Simulation summary

| Formula | Symmetry | Case | Method | Electron-phonon coupling constant λ | Electrons' mean free path at 300 K [nm] |
|---|---|---|---|---|---|
| B2 PdCu | Pm-3m | at 10 GPa | r2SCAN meta-GGA | 0.093 | 36.58 |
| ZrC | Fm-3m | lattice parameters set to TaC values | DFT (PBEsol) | 0.131 | 40.86 |